Calculated properties

r2SCAN+U run on WLa₂NaO₆ (P2₁/c) finished: Neel temperature = 4.3 K, mean field temperature = 6.1 K, Curie Weiss temperature = 3.5 K, magnon bandwidth = 5.6 meV, fastest magnon speed = 1.0 km/s, slowest magnon speed = 0.41 km/s
r2SCAN run on GaAu₃Mn (Cmcm) finished: states at the Fermi level per eV per atom of its element (Mn 3d) = 0.22, states at the Fermi level per eV per atom of its element (Au 5d) = 0.054, states at the Fermi level per eV per atom of its element (Ga 4s) = 0.077, states at the Fermi level per eV per atom of its element (Ga 4p) = 0.28
r2SCAN run on Mg2PtGa2 (C2/m) finished: states at the Fermi level = 0.32 per eV per atom
r2SCAN run on Pt₂Pd₅La₄ (P2/m) finished: unscreened plasma energy of free electrons = 2.86 eV, least unscreened plasma energy over polarisations = 2.64 eV, lowest plasmon = 10.71 eV, sunlight absorbed by an opaque piece = 50 %, daylight through a 10 nm film = 29 %, width of hyperbolic range = 0.00 eV
r2SCAN run on PrMn6Sn6 (Immm) finished: volume = 20 Å³ per atom
r2SCAN+U+rVV10 run on MnK₂Br₄Cl₂ (I4/mmm) finished: distance to the next valence band of its spin = 0.21 eV
r2SCAN run on Ti6PtBi (Pm-3) finished: log moment slope with log volume = 9.99, hydrostatic bulk modulus = 135 GPa
r2SCAN+rVV10 run on NpCaNaBr₆ (P3̄1c) finished: magnetisation = 0.16 T
HSE06 run on PdGe₂Te₄ (R3̄m) finished: calculated band gap with spin-orbit coupling = 0.00 eV
r2SCAN run on TiRaF₆ (R3̄m) finished: distance to the next valence band = 0.27 eV
HSE06 run on BiBa₄SbO (Cmcm) finished: calculated band gap = 1.1 eV
r2SCAN run on PbCdO3 (Pnma) finished: bulk modulus = 146 GPa